DFT results

Calculations on MgPdAu (space group P63/mmc) with DFT-r2SCAN yield a Pd 4d partial density of states at the Fermi level per eV per Pd atom of 0.19 and an Au 5d partial density of states at the Fermi level per eV per Au atom of 0.045.

With DFT-r2SCAN, we obtain for SrRhCu2 (space group Pmmn) a Sr 4d partial density of states at the Fermi level per eV per Sr atom of 0.23, a Rh 4d partial density of states at the Fermi level per eV per Rh atom of 0.68 and a Cu 3d partial density of states at the Fermi level per eV per Cu atom of 0.16.